Computed values

According to r2SCAN meta-GGA, Ru6Cu2IrCo6 (Cm) (uniaxial [001] strain of +0.8%) (remark: not the ground state) has a magnetic moment of 1.1 μB per atom. According to mBEEF, Pb4Fe3O8Cl (P4/mmm) has a magnetic moment of 0.9 μB per atom.